First-principles data

Compound	Space group	Case	Theory	Result
calcium manganese iridium germanide (CaMnIrGe2)	I-4m2, #119	(100) slab, t_film = 4.0 Å	v2-sregTM	density of electronic states g(E) within roughly 0.2 eV on either side of the Fermi level 0.644 states/eV per atom; DOS spin polarization near EF 1.02 %; largest atomic spin magnetic moment 3.753 Bohr magnetons
lanthanum scandium selenide (LaScSe2)	R-3m, #166	(11-20) slab, t_film = 15.9 Å	LDA	density of electronic states g(E) within roughly 0.2 eV on either side of the Fermi level 0.641 states/eV per atom
ScHfCo2 intermetallic	P4/mmm, #123	(110) slab, t_film = 4.4 Å	HISS	density of electronic states g(E) within roughly 0.2 eV on either side of the Fermi level 0.422 states/eV per atom; DOS spin polarization near EF -3.46 %; largest atomic spin magnetic moment 1.688 Bohr magnetons
Ru2PtNiAl4 intermetallic	R-3m, #166	-	MS-B86bl	density of electronic states g(E) within roughly 0.2 eV on either side of the Fermi level 0.377 states/eV per atom
GaAl2PAs2(001) slab	Immm, #71	t_film = 5.7 Å	r2SCAN	density of electronic states g(E) within roughly 0.2 eV on either side of the Fermi level 0.453 states/eV per atom
CoCuSn4	R-3m	(11-20) surface, 4.4 Å film	LDA	density of electronic states g(E) within roughly 0.2 eV on either side of the Fermi level 0.790 states/eV per atom
MgYSn2 intermetallic	I4/mmm, #139	(100) slab, t_film = 6.8 Å	r2SCAN	density of electronic states g(E) within roughly 0.2 eV on either side of the Fermi level 0.464 states/eV per atom
Rh4Al intermetallic	I4/m, #87	(110) slab, t_film = 4.2 Å	EV93	density of electronic states g(E) within roughly 0.2 eV on either side of the Fermi level 1.552 states/eV per atom